DFT results

When one Sn atom on free-standing monolayer 1H-WS2 with a vacancy of one W and three of its S neighbours (cut from the upper face) (where it lands from above) is calculated with r2SCAN+rVV10, the minimum Sn–S separation is 2.87 angstrom.